Relaxed structures from a DFT study of a Si vacancy near the interface of SiO2 on Si(001) (model 3)

They can include metastable forms and reference structures, such as a clean host or a free molecule. Learned potentials proposed many of the starting structures, and made any amorphous part.

A periodic cell (H12O138Si265, charge +2), relaxed in HSE06:
415
Lattice="10.8886 10.8886 0 -10.8886 10.8886 0 0.5359 0.1607 30.0152" pbc="T T T"
O -8.067 8.182 0.19
O 2.819 8.181 0.176
O -2.565 2.697 0.281
O -2.563 13.587 0.278
Si 1.668 7.088 0.625
Si 3.937 9.303 0.643
Si -6.482 14.998 0.632
Si 4.4 15.002 0.648
Si 1.667 17.979 0.632
Si -6.95 9.305 0.655
Si -9.599 12.163 0.733
Si 1.286 12.159 0.725
Si -3.428 7.368 0.803
Si -1.735 9.095 0.757
Si -3.634 12.444 0.791
Si 7.248 12.446 0.791
Si -3.429 18.255 0.796
Si -1.742 19.987 0.76
Si -1.447 3.764 0.854
Si -1.449 14.654 0.858
Si 2.834 5.406 1.869
Si 2.829 16.299 1.878
Si -2.563 5.504 1.997
Si -5.305 8.197 1.972
Si 0.094 8.196 1.986
Si 5.582 8.198 1.961
Si -8.067 10.904 1.995
Si 2.824 10.903 1.986
Si -2.565 16.395 1.995
Si 0.088 19.087 1.986
Si -2.58 10.835 2.112
Si 8.3 10.835 2.113
Si -5.217 13.649 2.062
Si 5.666 13.645 2.067
Si 0.055 2.609 2.195
Si 0.057 13.496 2.191
Si 1.498 4.079 3.333
Si -6.666 6.753 3.287
Si 4.228 6.754 3.279
Si -6.663 12.265 3.335
Si 4.221 12.259 3.338
Si 1.493 14.966 3.335
Si -3.916 4.149 3.411
Si -1.169 6.779 3.391
Si -9.439 9.553 3.365
Si -4.041 9.56 3.422
Si 1.456 9.555 3.363
Si 6.842 9.555 3.421
Si -3.913 15.041 3.41
Si -1.173 17.668 3.391
Si -1.25 12.149 3.53
Si 9.633 12.145 3.529
Si 2.855 8.142 4.65
Si 0.168 5.421 4.746
Si -5.338 5.45 4.741
Si -2.606 8.157 4.702
Si -8.031 13.615 4.704
Si 2.851 13.61 4.705
Si -5.329 16.349 4.737
Si 0.163 16.309 4.747
Si -2.612 19.042 4.701
Si 2.846 19.029 4.654
Si -2.603 2.721 4.766
Si 0.148 10.839 4.83
Si -5.356 10.924 4.772
Si 5.528 10.916 4.774
Si -2.597 13.618 4.766
Si 0.137 21.72 4.83
Si -1.211 4.061 6.095
Si -3.967 6.813 6.081
Si 1.523 6.802 6.072
Si -6.717 9.51 6.063
Si -1.256 9.489 6.117
Si 4.176 9.504 6.073
Si -9.389 12.25 6.092
Si -3.973 12.274 6.114
Si 1.502 12.255 6.109
Si 6.91 12.262 6.117
Si -6.678 14.973 6.082
Si -1.21 14.956 6.107
Si 4.201 14.957 6.089
Si -3.959 17.699 6.095
Si 1.514 17.687 6.077
Si -1.265 20.366 6.121
Si -2.607 5.421 7.414
Si 0.133 8.134 7.436
Si -5.336 8.179 7.436
Si -8.056 10.87 7.441
Si -2.591 16.319 7.442
Si 0.117 19.011 7.447
Si 0.131 2.698 7.461
Si 2.863 5.446 7.452
Si 5.558 8.171 7.45
Si -2.601 10.894 7.454
Si 2.839 10.867 7.452
Si 8.272 10.873 7.461
Si -5.324 13.629 7.46
Si 0.136 13.602 7.479
Si 5.547 13.599 7.466
Si 2.855 16.328 7.453
Si 1.499 4.067 8.793
Si -1.246 6.776 8.759
Si 4.219 6.802 8.83
Si -3.984 9.549 8.797
Si 1.471 9.51 8.805
Si 6.907 9.523 8.831
Si -6.691 12.248 8.772
Si -1.243 12.246 8.836
Si 4.203 12.213 8.816
Si 9.64 12.23 8.818
Si -3.945 14.97 8.819
Si 1.502 14.965 8.823
Si 6.92 14.965 8.793
Si -1.23 17.657 8.816
Si 4.212 17.695 8.812
Si 1.465 20.393 8.79
Si 0.095 5.407 10.107
Si -2.613 8.142 10.095
Si 2.835 8.162 10.181
Si -5.338 10.936 10.15
Si 0.127 10.87 10.173
Si 5.534 10.862 10.211
Si -8.021 13.601 10.152
Si -2.602 13.619 10.209
Si 2.877 13.599 10.166
Si 8.242 13.583 10.161
Si -5.292 16.33 10.185
Si 0.137 16.313 10.184
Si 5.581 16.329 10.162
Si -2.615 19.016 10.154
Si 2.831 19.055 10.164
Si 0.111 21.737 10.161
Si -1.281 4.084 11.47
Si -3.951 6.82 11.501
Si 1.438 6.758 11.461
Si -1.292 9.498 11.46
Si 9.622 9.481 11.504
Si -6.69 9.566 11.481
Si -9.384 12.222 11.475
Si 1.524 12.229 11.506
Si -6.649 14.953 11.526
Si 4.242 14.962 11.531
Si 1.504 17.669 11.54
Si 4.19 9.488 11.6
Si -4.025 12.292 11.56
Si 6.867 12.254 11.562
Si -1.209 14.968 11.563
Si -3.932 17.662 11.573
Si 0.072 2.67 12.743
Si 2.816 5.408 12.807
Si 0.042 8.086 12.789
Si -5.315 8.223 12.808
Si -2.681 10.836 12.804
Si 8.193 10.795 12.832
Si -2.618 5.43 12.871
Si -8.028 10.906 12.887
Si 2.862 10.916 12.942
Si 0.191 13.586 12.856
Si 2.911 16.324 12.892
Si 0.087 19.006 12.864
Si 5.554 8.076 12.952
Si 5.55 13.642 12.986
Si -5.318 13.694 13.018
Si -2.546 16.336 12.956
Si -1.257 12.17 14.035
Si 1.453 4.003 14.089
Si 1.363 9.478 14.075
Si 9.581 12.196 14.055
Si 1.481 20.36 14.149
Si 1.573 14.93 14.233
Si 4.288 17.766 14.185
Si -1.308 6.821 14.25
Si 4.067 6.755 14.262
Si -4.015 9.533 14.251
Si 6.885 9.471 14.299
Si -6.642 12.225 14.336
Si 6.947 15.042 14.328
Si -1.194 17.686 14.347
Si 4.201 12.28 14.392
Si -3.844 15.004 14.394
Si -0.021 10.757 15.397
Si 10.978 10.873 15.379
Si 2.503 2.424 15.505
Si 0.09 5.315 15.453
O 4.602 5.809 15.517
Si 2.801 8.287 15.469
Si -2.435 13.511 15.498
Si 8.353 13.55 15.515
Si 2.851 19.058 15.514
Si -5.129 5.753 15.647
Si -2.664 8.188 15.645
Si 0.243 16.28 15.597
Si 8.331 8.213 15.68
Si -5.289 10.902 15.721
Si 5.589 10.884 15.689
Si 3.046 13.844 15.765
O 1.172 1.238 15.986
O 1.059 11.747 16.122
Si -4.881 16.195 16.197
Si 1.373 6.863 16.572
Si -0.887 3.712 16.817
Si -0.749 14.53 16.767
Si -6.876 9.623 16.9
Si 4.035 9.612 16.928
Si -1.512 9.754 16.894
Si 9.493 9.823 16.931
Si 7.272 12.033 16.938
Si -3.584 12.072 16.935
Si 4.222 15.502 16.863
Si 1.822 17.458 16.885
O 2.349 2.874 17.118
Si -3.998 7.114 17.259
Si 0.833 12.888 17.255
O 2.354 13.465 17.255
Si 0.831 2.249 17.351
Si 7.05 7.121 17.36
O -2.549 10.901 17.428
O 8.409 10.949 17.431
O -5.227 15.099 17.368
O 3.032 16.493 17.415
H -7.817 10.564 17.578
H 3.119 10.514 17.675
H -1.278 4.189 18.146
O 0.942 7.198 18.071
H -1.215 14.913 18.11
O 5.021 14.88 18.132
O -0.944 8.993 18.23
O 6.773 12.896 18.221
O -3.996 12.953 18.249
O 1.154 18.161 18.187
O -0.797 19.943 18.238
Si -5.497 8.544 18.398
Si 5.416 8.48 18.401
O 0.447 1.28 18.562
O 0.295 12.123 18.567
Si -4.46 14.452 18.655
O -3.356 4.462 18.937
Si 6.3 14.287 18.901
O -1.379 6.454 19.014
Si -0.341 7.692 18.971
O -1.194 17.383 19.03
Si -0.159 18.634 18.98
O -3.21 15.416 19.064
Si -2.962 6.031 19.174
O -4.834 9.825 19.195
O 5.963 9.808 19.213
Si -2.765 16.986 19.242
O 4.777 7.478 19.532
O -6.09 7.551 19.561
O -5.464 14.33 19.897
Si 0.041 1.28 20.158
Si 0.03 12.155 20.159
O 0.23 8.143 20.399
O 9.336 12.044 20.442
O 5.829 13.986 20.391
O 0.291 19.112 20.448
O -6.125 11.82 20.478
O -1.554 12.091 20.532
Si -5.224 10.493 20.629
O 0.561 2.7 20.678
O -3.246 6.338 20.742
Si 5.662 10.385 20.708
O 0.705 10.797 20.748
O 0.67 13.526 20.679
O -10.139 10.859 20.79
O 4.677 11.657 20.764
O -3.055 17.348 20.801
O 3.127 2.91 20.978
Si -6.222 13.366 20.955
O 3.25 13.822 21.025
Si 4.59 7.647 21.145
Si -6.334 7.782 21.157
Si 4.708 13.204 21.247
O 7.072 10.849 21.309
O -3.855 10.922 21.346
O 1.569 5.013 21.398
O -6.061 9.361 21.446
Si 0.052 9.447 21.36
O 1.642 15.879 21.403
Si 0.118 20.387 21.425
O 3.063 7.263 21.485
O 4.95 9.181 21.526
O -1.547 9.669 21.509
O 3.05 18.202 21.492
Si 1.71 3.394 21.579
O 9.415 9.729 21.628
Si -2.288 11.108 21.605
Si 8.614 11.131 21.597
Si 1.79 14.257 21.579
O 5.56 6.671 21.973
O -5.349 6.891 22.063
Si -3.914 6.175 22.22
Si -3.812 17.063 22.212
Si 2.329 6.098 22.331
Si 2.36 16.999 22.326
O -5.546 13.533 22.409
O -4.025 4.615 22.648
O -3.799 15.492 22.605
O 0.746 9.179 22.773
O 5.208 13.383 22.772
O 0.826 20.11 22.833
O 8.732 11.859 23.02
O 1.436 2.88 23.075
O 3.452 5.237 23.103
O -2.086 11.696 23.082
O 1.51 13.748 23.077
O 3.507 16.19 23.13
O 1.36 6.739 23.437
O -3.116 6.958 23.382
Si -4.643 14.384 23.444
O 1.354 17.618 23.416
O -3.178 17.904 23.432
Si 6.168 14.388 23.61
H 1.892 3.266 23.828
H 1.925 14.17 23.834
Si 0.672 8.099 23.969
Si 0.692 18.976 23.979
O -0.842 7.755 24.317
O -3.701 13.374 24.267
O -0.844 18.66 24.266
O 7.226 13.472 24.409
Si -2.801 12.05 24.478
Si 8.098 12.111 24.482
O -5.566 15.138 24.54
Si 3.945 5.074 24.624
Si -2.28 7.219 24.742
O 5.283 15.185 24.701
Si 3.901 16.006 24.677
Si -2.272 18.145 24.752
O 7.198 10.821 24.921
O -3.719 10.79 24.95
O 2.761 4.202 25.315
O 4.145 6.519 25.301
O 1.394 8.695 25.258
O 2.688 15.12 25.299
O 1.39 19.497 25.315
O 4.059 17.439 25.381
O -2.148 5.815 25.548
O 9.336 12.345 25.489
O -1.612 12.362 25.521
O -2.129 16.738 25.554
O -2.928 8.364 25.691
O 8.004 8.413 25.71
O 5.476 8.808 25.718
O -5.444 8.805 25.752
Si 6.898 9.576 25.931
H -8.04 10.591 25.898
H 2.891 10.617 25.934
Si -4.008 9.543 25.951
O 0.772 2.685 26.159
O 0.752 13.56 26.162
Si 4.58 7.63 26.402
Si -6.335 7.643 26.466
Si -8.724 9.428 26.473
Si 2.182 9.443 26.452
Si -0.721 2.228 26.632
Si 2.048 3.559 26.618
Si -0.742 13.116 26.643
Si 2.016 14.456 26.612
O -1.518 3.599 26.992
Si -1.903 5.177 27.015
O 3.265 8.351 27.013
O -1.512 14.505 27.001
Si -1.901 16.082 27.018
O -7.627 8.388 27.095
O -7.754 13.498 27.333
O 3.129 13.529 27.318
O 6.91 10.208 27.426
O -5.575 15.023 27.413
O 5.319 15.035 27.448
O 5.415 6.815 27.534
O -3.967 10.166 27.451
O 1.638 4.761 27.603
O -5.472 6.823 27.574
O 1.126 9.935 27.58
O 1.609 15.652 27.602
O 1.107 20.833 27.584
O -0.688 6.01 27.718
O -0.702 16.919 27.742
O -0.542 12.038 27.845
O 10.35 12.051 27.846
O -5.51 12.321 27.768
O 5.352 12.337 27.784
O -3.275 16.24 27.841
O -3.265 5.354 27.857
Si -6.308 13.7 28.017
Si 4.563 13.72 28.029
Si -4.857 16.317 28.103
Si 6.043 16.324 28.132
Si -4.734 11.107 28.52
Si 6.141 11.122 28.515
Si 0.592 5.505 28.579
Si 0.141 10.749 28.572
Si 11.022 10.762 28.58
Si 0.582 16.404 28.588
O -0.956 9.722 29.196
O 9.921 9.74 29.203
O 1.396 6.694 29.318
O -5.783 10.186 29.342
O 5.105 10.18 29.329
O 1.401 17.587 29.321
H -3.182 7.281 29.389
H -3.18 18.165 29.382
O -3.672 11.804 29.509
O 7.206 11.811 29.507
O 0.027 4.437 29.641
O -6.479 14.011 29.597
O 4.379 14.03 29.61
O 0.026 15.334 29.652
O -5.12 16.233 29.707
O 5.785 16.232 29.737
H 2.392 2.373 29.779
H 2.376 13.252 29.76
O 0.938 11.238 29.887
O -9.95 11.251 29.888

A periodic cell (H12O138Si265, charge +1, net moment 1 μB), relaxed in HSE06:
415
Lattice="10.8886 10.8886 0 -10.8886 10.8886 0 0.5359 0.1607 30.0152" pbc="T T T"
O -8.066 8.181 0.187
O 2.82 8.18 0.173
O -2.564 2.696 0.28
O -2.563 13.586 0.275
Si 1.668 7.088 0.624
Si 3.938 9.302 0.642
Si -6.482 15 0.629
Si 4.399 15.002 0.648
Si 1.668 17.979 0.632
Si -6.949 9.305 0.653
Si -9.598 12.163 0.731
Si 1.286 12.159 0.724
Si -3.426 7.368 0.802
Si -1.734 9.096 0.756
Si -3.634 12.444 0.79
Si 7.249 12.445 0.79
Si -3.428 18.256 0.796
Si -1.741 19.987 0.76
Si -1.447 3.764 0.854
Si -1.45 14.655 0.857
Si 2.835 5.407 1.867
Si 2.829 16.299 1.879
Si -2.562 5.504 1.997
Si -5.304 8.197 1.971
Si 0.095 8.197 1.985
Si 5.583 8.198 1.961
Si -8.066 10.904 1.993
Si 2.824 10.902 1.985
Si -2.565 16.395 1.995
Si 0.09 19.086 1.986
Si -2.579 10.836 2.111
Si 8.301 10.835 2.113
Si -5.218 13.65 2.059
Si 5.666 13.645 2.066
Si 0.057 2.608 2.193
Si 0.057 13.497 2.19
Si 1.499 4.078 3.332
Si -6.664 6.753 3.287
Si 4.229 6.754 3.279
Si -6.662 12.265 3.334
Si 4.223 12.258 3.338
Si 1.494 14.965 3.336
Si -3.914 4.148 3.411
Si -1.167 6.779 3.391
Si -9.437 9.553 3.365
Si -4.039 9.56 3.422
Si 1.458 9.554 3.364
Si 6.843 9.555 3.422
Si -3.913 15.041 3.41
Si -1.172 17.667 3.391
Si -1.248 12.148 3.53
Si 9.635 12.144 3.528
Si 0.17 5.42 4.747
Si -5.335 5.45 4.741
Si 2.857 8.14 4.651
Si -2.604 8.157 4.702
Si -8.029 13.615 4.705
Si 2.853 13.609 4.705
Si -5.328 16.348 4.738
Si 0.163 16.308 4.748
Si -2.61 19.041 4.702
Si 2.849 19.029 4.654
Si -2.6 2.72 4.766
Si 0.149 10.839 4.83
Si -5.354 10.924 4.771
Si 5.529 10.915 4.775
Si -2.596 13.617 4.766
Si 0.14 21.72 4.83
Si -1.208 4.06 6.096
Si -3.964 6.812 6.082
Si 1.525 6.801 6.074
Si -6.714 9.51 6.063
Si -1.252 9.488 6.118
Si 4.178 9.503 6.075
Si -9.386 12.25 6.094
Si -3.971 12.273 6.115
Si 1.505 12.253 6.11
Si 6.913 12.261 6.118
Si -6.676 14.972 6.084
Si -1.208 14.954 6.108
Si 4.204 14.957 6.088
Si -3.957 17.698 6.096
Si 1.515 17.687 6.076
Si -1.262 20.366 6.121
Si -2.603 5.421 7.416
Si 0.135 8.133 7.439
Si -5.332 8.178 7.437
Si -8.052 10.87 7.442
Si -2.59 16.317 7.443
Si 0.121 19.012 7.448
Si 0.136 2.699 7.465
Si 2.866 5.444 7.456
Si 5.559 8.168 7.453
Si -2.598 10.893 7.455
Si 2.84 10.865 7.455
Si 8.276 10.872 7.463
Si -5.322 13.628 7.462
Si 0.138 13.599 7.48
Si 5.551 13.599 7.466
Si 2.857 16.328 7.45
Si 1.502 4.067 8.799
Si -1.241 6.773 8.763
Si 4.22 6.801 8.835
Si -3.978 9.545 8.799
Si 1.475 9.506 8.809
Si 6.911 9.521 8.831
Si -6.688 12.248 8.776
Si -1.238 12.242 8.838
Si 4.207 12.213 8.813
Si 9.644 12.23 8.82
Si -3.944 14.969 8.822
Si 1.507 14.963 8.82
Si 6.924 14.964 8.794
Si -1.227 17.656 8.816
Si 4.214 17.693 8.809
Si 1.468 20.394 8.793
Si 0.101 5.409 10.116
Si -2.607 8.14 10.098
Si 2.835 8.157 10.189
Si -5.333 10.934 10.15
Si 0.13 10.865 10.177
Si 5.536 10.862 10.208
Si -8.015 13.601 10.158
Si -2.598 13.615 10.209
Si 2.879 13.597 10.164
Si 8.249 13.584 10.165
Si -5.292 16.327 10.19
Si 0.142 16.311 10.181
Si 5.583 16.329 10.16
Si -2.612 19.012 10.155
Si 2.837 19.055 10.163
Si 0.118 21.742 10.165
Si -1.276 4.084 11.477
Si -3.946 6.812 11.5
Si 1.439 6.757 11.479
Si -1.279 9.484 11.469
Si 9.626 9.481 11.501
Si -6.684 9.564 11.483
Si -9.383 12.229 11.484
Si 1.535 12.222 11.505
Si -6.653 14.957 11.537
Si 4.248 14.957 11.528
Si 1.51 17.666 11.537
Si 4.194 9.492 11.597
Si -4.019 12.288 11.562
Si 6.87 12.253 11.56
Si -1.202 14.963 11.56
Si -3.933 17.663 11.576
Si 0.087 2.686 12.76
Si 2.818 5.408 12.828
Si 0.046 8.084 12.816
Si -5.306 8.221 12.806
Si -2.673 10.828 12.8
Si 8.198 10.794 12.828
Si -2.607 5.439 12.874
Si 5.547 8.076 12.949
Si -8.02 10.908 12.887
Si 2.856 10.901 12.946
Si 0.197 13.577 12.851
Si 2.917 16.32 12.888
Si 0.093 19.006 12.859
Si 5.554 13.638 12.988
Si -5.311 13.691 13.017
Si -2.539 16.332 12.95
Si -1.236 12.147 14.032
Si 9.583 12.2 14.046
Si 1.433 4.033 14.131
Si 1.405 9.445 14.104
Si 1.485 20.361 14.145
Si 1.579 14.923 14.227
Si 4.296 17.763 14.181
Si -1.287 6.786 14.272
Si 4.06 6.777 14.276
Si -4.002 9.525 14.253
Si 6.886 9.47 14.289
Si -6.636 12.227 14.34
Si 6.959 15.038 14.322
Si -1.189 17.685 14.34
Si 4.205 12.267 14.385
Si -3.82 14.986 14.389
Si 0.004 10.733 15.392
Si 10.98 10.877 15.369
Si 2.508 2.433 15.504
Si 0.149 5.399 15.528
O 4.66 5.79 15.465
Si 2.728 8.198 15.534
Si -2.415 13.489 15.489
Si 8.368 13.553 15.516
Si 2.857 19.057 15.508
Si -5.121 5.749 15.642
Si -2.645 8.176 15.636
Si 0.249 16.277 15.587
Si 8.334 8.212 15.672
Si -5.277 10.899 15.716
Si 5.589 10.87 15.689
Si 3.053 13.834 15.758
O 1.172 1.234 15.974
O 1.063 11.749 16.118
Si -4.852 16.183 16.184
Si -0.861 3.733 16.792
Si 1.674 6.577 16.837
Si -0.742 14.528 16.756
Si -6.868 9.622 16.893
Si 4.024 9.574 16.889
Si -1.482 9.728 16.892
Si 9.496 9.823 16.92
Si 7.275 12.031 16.924
Si -3.558 12.052 16.935
Si 4.227 15.498 16.852
Si 1.828 17.455 16.875
O 2.368 2.837 17.127
Si 0.839 12.888 17.248
Si 0.833 2.248 17.342
Si -3.989 7.117 17.252
O 2.359 13.466 17.25
Si 7.056 7.116 17.355
O -2.525 10.879 17.427
O 8.411 10.946 17.424
O -5.201 15.085 17.355
O 3.036 16.49 17.406
H -7.81 10.562 17.569
H 3.153 10.497 17.668
H -1.285 4.141 18.137
H -1.215 14.916 18.096
O 5.019 14.877 18.127
O 1.008 7.153 18.21
O -0.908 8.969 18.222
O -3.97 12.941 18.247
O 6.772 12.891 18.212
O 1.157 18.155 18.179
O -0.795 19.94 18.229
Si -5.489 8.543 18.392
Si 5.411 8.48 18.38
O 0.447 1.273 18.553
O 0.296 12.132 18.565
Si -4.442 14.441 18.645
O -3.358 4.459 18.933
Si 6.302 14.284 18.889
O -1.379 6.446 19.01
Si -0.307 7.666 18.978
O -1.188 17.381 19.036
Si -0.155 18.633 18.97
O -3.199 15.409 19.068
Si -2.953 6.028 19.16
O -4.838 9.83 19.195
O 5.969 9.801 19.204
Si -2.762 16.983 19.236
O 4.788 7.475 19.523
O -6.084 7.555 19.561
O -5.451 14.318 19.885
Si 0.044 1.281 20.144
Si 0.018 12.158 20.153
O 0.167 8.137 20.445
O 9.339 12.043 20.437
O 5.829 13.983 20.382
O 0.298 19.114 20.439
O -6.153 11.821 20.474
O -1.568 12.11 20.521
Si -5.237 10.502 20.623
O 0.563 2.699 20.67
O -3.253 6.336 20.731
Si 5.667 10.378 20.694
O 0.675 10.797 20.749
O 0.664 13.524 20.685
O -10.136 10.863 20.787
O 4.681 11.651 20.759
O -3.054 17.344 20.799
Si -6.225 13.371 20.943
O 3.131 2.936 20.972
O 3.249 13.813 21.022
Si 4.592 7.646 21.13
Si -6.328 7.786 21.155
Si 4.711 13.199 21.236
O 7.074 10.847 21.302
O -3.878 10.961 21.342
O 1.555 5.023 21.39
O -6.062 9.366 21.447
Si 0.011 9.455 21.37
O 1.648 15.875 21.399
Si 0.122 20.389 21.414
O 3.062 7.273 21.474
O 4.959 9.177 21.52
O -1.584 9.698 21.533
O 3.056 18.201 21.491
Si 1.706 3.405 21.566
O 9.419 9.728 21.622
Si -2.31 11.141 21.599
Si 8.616 11.129 21.587
Si 1.791 14.253 21.575
O 5.553 6.664 21.966
O -5.344 6.902 22.071
Si -3.91 6.178 22.209
Si -3.818 17.061 22.204
Si 2.315 6.115 22.313
Si 2.364 16.997 22.319
O -5.55 13.535 22.401
O -4.027 4.62 22.646
O -3.802 15.491 22.609
O 0.707 9.211 22.792
O 5.21 13.383 22.763
O 0.828 20.108 22.825
O 8.734 11.855 23.014
O 1.436 2.89 23.064
O 3.433 5.255 23.097
O -2.11 11.747 23.072
O 1.514 13.752 23.078
O 3.509 16.187 23.127
O 1.346 6.761 23.416
O -3.099 6.955 23.371
Si -4.657 14.389 23.442
O 1.357 17.615 23.411
O -3.188 17.904 23.43
Si 6.168 14.388 23.6
H 1.889 3.286 23.813
H 1.934 14.179 23.829
Si 0.665 8.114 23.969
Si 0.689 18.973 23.967
O -0.847 18.655 24.248
O -3.731 13.384 24.291
O -0.838 7.758 24.354
O 7.228 13.473 24.401
Si -2.816 12.066 24.478
Si 8.099 12.112 24.472
O -5.585 15.15 24.53
Si 3.928 5.089 24.614
Si -2.283 7.216 24.741
O 5.283 15.178 24.698
Si 3.904 16.004 24.672
Si -2.275 18.146 24.742
O -3.718 10.791 24.945
O 7.197 10.824 24.918
O 2.747 4.215 25.31
O 4.132 6.529 25.301
O 1.411 8.7 25.252
O 2.69 15.124 25.3
O 1.378 19.492 25.311
O 4.066 17.438 25.375
O -2.159 5.811 25.548
O 9.335 12.346 25.483
O -1.622 12.371 25.519
O -2.128 16.743 25.551
O -2.945 8.357 25.687
O 8.009 8.417 25.703
O 5.479 8.808 25.714
O -5.455 8.814 25.754
Si -4.013 9.546 25.946
Si 6.9 9.579 25.926
H -8.044 10.582 25.89
H 2.895 10.628 25.938
O 0.769 2.685 26.159
O 0.75 13.562 26.16
Si 4.578 7.635 26.399
Si 2.186 9.451 26.45
Si -6.337 7.644 26.462
Si -8.732 9.421 26.466
Si -0.724 2.227 26.628
Si 2.045 3.563 26.612
Si -0.745 13.12 26.64
Si 2.016 14.456 26.61
O -1.522 3.597 26.991
Si -1.907 5.175 27.014
O 3.27 8.363 27.018
O -1.512 14.51 27
Si -1.899 16.088 27.015
O -7.636 8.379 27.09
O -7.75 13.504 27.321
O 3.127 13.528 27.316
O -3.967 10.17 27.446
O 6.91 10.209 27.422
O -5.567 15.023 27.408
O 5.314 15.037 27.446
O 5.414 6.816 27.529
O 1.636 4.76 27.605
O -5.473 6.825 27.571
O 1.123 9.939 27.574
O 1.61 15.652 27.603
O 1.103 20.83 27.579
O -0.691 6.008 27.715
O -0.699 16.923 27.738
O -0.545 12.04 27.84
O 10.347 12.049 27.841
O -5.512 12.322 27.766
O 5.351 12.337 27.783
O -3.273 16.248 27.838
O -3.268 5.351 27.858
Si -6.306 13.704 28.011
Si 4.561 13.721 28.028
Si -4.855 16.32 28.099
Si 6.039 16.325 28.131
Si -4.735 11.108 28.517
Si 6.142 11.122 28.513
Si 0.589 5.505 28.578
Si 0.139 10.752 28.569
Si 11.021 10.761 28.576
Si 0.583 16.405 28.588
O -0.956 9.724 29.194
O 9.922 9.74 29.203
O 1.394 6.695 29.316
O -5.782 10.185 29.339
O 5.107 10.179 29.327
O 1.402 17.587 29.32
H -3.179 7.281 29.388
H -3.179 18.168 29.382
O -3.672 11.806 29.505
O 7.207 11.812 29.504
O 0.024 4.437 29.64
O -6.481 14.017 29.59
O 4.378 14.031 29.608
O 0.023 15.334 29.648
O -5.12 16.235 29.702
O 5.781 16.234 29.735
H 2.394 2.372 29.777
H 2.377 13.252 29.759
O 0.938 11.242 29.881
O -9.946 11.252 29.88
